First-principles data

## orthorhombic GeS, niobium-on-germanium substitution, 1 out of 16
EV93 results
theoretical maximum gap around the Fermi energy: 0.437 eV
theoretical highest occupied to lowest unoccupied eigenvalue gap: 0.437 eV
experimental value: undoped GeS (Pnma): band gap = 1.65 eV